DFT results

Pr$_2$C$_2$Te [#15]
functional: r2SCAN
ΔE$_f$: -0.90 eV atom⁻¹

BaNi$_3$V$_2$O$_8$(OH)$_2$ [#166]
functional: r2SCAN+DMFT at 600 K
relative DMFT spectral weight of the magnetic ions at the poorer gap edge (taken as 0 for no gap or a gap set by a wide band): 0.00 %

CaHgSn$_2$As$_4$ [#82]
functional: HSE06
computed energy band gap: 0.42 eV

tetragonal Sr₂HfRuO₆ [I4/m]
functional: r2SCAN
volume per atom: 12.9 Å³ per atom

SrCu$_2$Ga [#166]
functional: r2SCAN+rVV10
volumetric mass density: 5.78 g/cc
decomposition energy (negative if stable): -9 meV/atom
cohesive energy (E$_{coh}$): 3.57 eV atom⁻¹
DOS(E$_F$): 0.45 per eV per atom

Ti4AlBi2 [I4/mcm]
functional: r2SCAN
volume per atom: 20.4 Å³ per atom

Ca$_2$YSe$_3$ [#164]
functional: the RPA on formation and cohesion (on r2SCAN's orbitals)
energy of formation from the elements within the RPA: -2.15 eV atom⁻¹
cohesive energy E$_{coh}$ from ACFDT-RPA: 4.57 eV atom⁻¹

BeCdGe2As4 [I-4]
functional: r2SCANh
volume per atom: 22.3 Å³ per atom

Ta$_3$Si$_2$ [#127]
functional: r2SCAN
volume per atom: 15.6 Å³ per atom

Tl$_4$SeI$_2$ [#64]
functional: r2SCAN+rVV10
net spin moment: 0.00 μB per atom

LaBi$_5$O$_9$ [#8]
functional: G0W0@r2SCAN (with r2SCAN's spin-orbit coupling added)
computed direct bandgap E$_g$,dir (G0W0 with SOC): 3.12 eV
computed G0W0+SOC direct–fundamental gap difference: 0.30 eV

AgCu2PS4 [Pmn21]
functional: r2SCAN
bulk modulus B$_0$: 77 GPa